Simulation summary

RPBE//r2SCAN+rVV10 predicts that the etch step (*O)2Si(OH)2 + H2O(g) + H2O(g) → (*O)Si(OH)3 + *OH + H2O(g) (H2O breaking the Si-O back bond, with a second H2O as the proton's relay; once the site has reacted with 1 H2O) on amorphous SiO2 with 1.4 free OH per nm² (at the Si that starts bonded to O at 1.61, O at 1.63, O at 1.63 and O at 1.64 Å, whose 1.61 Å bond breaks, 1.45 nm² cell) (remark: not checked against measurements; a better way to the gas may need less; one patch of a glass that a learned potential made; one site of one small amorphous model; the surface is metastable, as it has a lower form) has an E_des of the gaseous product of 0.03 eV.